Calculated properties

crystal, space group, theory, remark, density of electronic states g(E) within roughly 0.4 eV on either side of the Fermi level [states/eV per atom], degree of spin polarisation around EF [%]
Pd6CoAl2, Fmmm, r2SCAN, "doubtful: the run may have ended in a false, metastable or unconverged electronic or spin state", 0.607, -51.81